First-principles data

Compound & Symmetry & Case & Theory & Remark & (−/0) defect level above the top of the valence band [eV] & (−/0) defect level below the bottom of the conduction band [eV] & (2−/−) defect level above the top of the valence band [eV] & (2−/−) defect level below the bottom of the conduction band [eV] & (4−/2−) defect level above the top of the valence band [eV] & (4−/2−) defect level below the bottom of the conduction band [eV] \\
\hline
As$_{2}$Se$_{3}$ & C2/m, no. 12 & silver atom occupying an arsenic lattice site (AgAs), on the 4i site with 6 Se neighbours at a mean 2.68 Å & r2SCAN+rVV10 with HSE06 band edges & less sure for a partly filled d or f shell; a charge may not be stable; this method missed its lab check & 0.24 & 0.82 & 0.28 & 0.79 & 0.93 & 0.13 \\